* UPTe in I4/mmm, neutral P-on-Te antisite, 30-atom cell, from the pure elements: r2SCAN meta-GGA (remark: doubtful: it includes the strain energy of another functional's geometry) E_form -0.02 eV
* Ba2MnZn2As2O2 in I4/mmm, neutral As vacancy, 36-atom cell, from the pure elements: r2SCAN meta-GGA E_form 2.78 eV